Simulation summary

Ti2Mo2CN (space group I-4m2) by r2SCAN → near-Fermi-level density of states (DOS, window half-width ≈ 0.2 eV) 0.799 states/eV per atom
calcium zirconium telluride (CaZrTe₃) (space group P6₃/mmc) by PBEsol (remark: doubtful) → near-Fermi-level density of states (DOS, window half-width ≈ 0.2 eV) 0.454 states/eV per atom
SnAs₂Se₄ (space group I-4m2) by PBE → near-Fermi-level density of states (DOS, window half-width ≈ 0.2 eV) 0.285 states/eV per atom
GeSi₃C₃Sn (space group P3m1), +1.5% (10-10) biaxial strain by PBEsol → near-Fermi-level density of states (DOS, window half-width ≈ 0.2 eV) 0.157 states/eV per atom, strain energy 5.799 meV/atom, average in-plane stress (σxx + σyy)/2 (tensile > 0) 4.515 GPa